First-principles data

With GGA-PBEsol, we obtain for an individual Al adatom on Cu(111) at +3% (tensile) in-plane biaxial strain (remark: the same calculation in r2SCAN+rVV10 missed its lab check on metal adatoms) an adsorption energy relative to the free atom (negative = bound) of -3.393 eV.
Calculations on S_1 on Zr(0001) with RPBE (remark: not checked against measurements; the program warned about an electronic state; the slab's magnetism may be an artefact) yield an adsorption energy relative to the free atom (negative = bound) of -6.276 eV.
Calculations on an individual Mn adatom on Pt(111) at +1.5% (tensile) in-plane biaxial strain with r2SCAN+rVV10 (remark: this method missed its lab check on metal adatoms; the slab's magnetism may be an artefact) yield an adsorption energy relative to the free atom (negative = bound) of -4.301 eV.
With RPBE, we obtain for a single W adatom on the Ta(110) surface alloy with 25 at.% Ni in the outermost layer (remark: the same calculation in r2SCAN+rVV10 missed its lab check on metal adatoms; the adatom is metastable, as it's lower once it enters or rearranges the surface; the added element's arrangement is assumed) an adsorption energy relative to the free atom (negative = bound) of -6.039 eV.
With RPBE, we obtain for a single Co adatom on the Al(111) surface alloy with 25 at.% Sn in the outermost layer (remark: the same calculation in r2SCAN+rVV10 missed its lab check on metal adatoms; the adatom is metastable, as it's lower once it enters or rearranges the surface; functionals disagree on its spin; the added element's arrangement is assumed) an adsorption energy relative to the free atom (negative = bound) of -3.610 eV.
Calculations on an individual Co adatom on Mo(110) at +1.5% (tensile) in-plane biaxial strain with RPBE (remark: the same calculation in r2SCAN+rVV10 missed its lab check on metal adatoms; functionals disagree on its spin) yield an adsorption energy relative to the free atom (negative = bound) of -3.958 eV.
With r2SCAN+rVV10, we obtain for a single Ta adatom on bare InP(110) (remark: this method missed its lab check on metal adatoms; a lower site may have been missed; the adatom is metastable, as it's lower once it enters or rearranges the surface; it lies within the top layers, so is no ordinary adatom) an adsorption energy relative to the free atom (negative = bound) of -5.671 eV.
With GGA-PBEsol, we obtain for an individual Mn adatom on Ru(0001) at +3% (tensile) in-plane biaxial strain (remark: the same calculation in r2SCAN+rVV10 missed its lab check on metal adatoms) an adsorption energy relative to the free atom (negative = bound) of -4.094 eV.
Calculations on a single Ir adatom on monolayer h-BN under 3% of biaxial tension with r2SCAN+rVV10 (remark: this method missed its lab check on metal adatoms; functionals disagree on its spin) yield an adsorption energy relative to the free atom (negative = bound) of -1.248 eV.
With GGA-PBEsol, we obtain for a single Mn adatom on Ag(111) under 1.5% of biaxial compression (remark: the same calculation in r2SCAN+rVV10 missed its lab check on metal adatoms) an adsorption energy relative to the free atom (negative = bound) of -2.250 eV.
Calculations on a single tin adatom on the hydrogen-terminated (111) surface of silicon (one hydrogen atom per top-layer atom) with HSE06+D3(BJ)//r2SCAN+rVV10 (remark: the same calculation in r2SCAN+rVV10 missed its lab check on metal adatoms; it has partly or wholly broken a bond of the surface) yield an adsorption energy relative to the free atom (negative = bound) of -1.740 eV.
Calculations on a single Mg adatom on Rh(100) with RPBE (remark: the same calculation in r2SCAN+rVV10 missed its lab check on metal adatoms) yield an adsorption energy relative to the free atom (negative = bound) of -2.500 eV.
With RPBE, we obtain for a single Re adatom on bare NiSi(010), in the setting Pnma, whose b is the shortest axis (remark: the same calculation in r2SCAN+rVV10 missed its lab check on metal adatoms; probably depends on the cell's size; the thin slab distorts; the surface is metastable, as it has a lower form) an adsorption energy relative to the free atom (negative = bound) of -6.172 eV.
With r2SCAN+rVV10, we obtain for Na/graphene (single adatom) (remark: this method missed its lab check on metal adatoms) an adsorption energy relative to the free atom (negative = bound) of -0.795 eV.
Calculations on W_1 on Nb(110) with r2SCAN+rVV10 (remark: this method missed its lab check on metal adatoms) yield an adsorption energy relative to the free atom (negative = bound) of -5.928 eV.
Calculations on a lone iridium adatom on monolayer WSe$_2$ with GGA-PBEsol (remark: the same calculation in r2SCAN+rVV10 missed its lab check on metal adatoms) yield an adsorption energy relative to the free atom (negative = bound) of -3.452 eV.